Simulation summary

Task: estimate the r2SCAN result for AlN (P63mc) with C on 6.25% of the Al sites (3.0×10²¹ cm⁻³) (periodic array of neutral dopants, at the undoped r2SCAN lattice, site symmetry m, no spin-orbit coupling) (remark: not checked against measurements).
Answer: shift on doping of the lowest level into which the conduction band edge splits (majority spin) -0.338 eV, spectral weight of the lowest level into which the conduction band edge splits (majority spin) 64 %, shift on doping of the second-lowest level into which the conduction band edge splits (majority spin) 0.572 eV, spectral weight of the second-lowest level into which the conduction band edge splits (majority spin) 10 %, shift on doping of the third-lowest level into which the conduction band edge splits (majority spin) 0.800 eV and spectral weight of the third-lowest level into which the conduction band edge splits (majority spin) 11 %